r²SCAN gives orthorhombic PbH3Br [Cmc21, No. 36] (pressure: 2.5 GPa) an electron effective mass of 0.31 m₀.
AM05 gives tetragonal CuAg3S2 [I41/a, No. 88] ((001)-plane biaxial strain: +1.6%) an electron effective mass of 0.48 m₀.
HSE06 gives trigonal Au3CoC6N6 [P-31m, No. 162] an electron effective mass of 0.92 m₀.
HSE06+D3 gives monoclinic germanium(IV) fluoride [C2/c, No. 15] an electron effective mass of 0.73 m₀.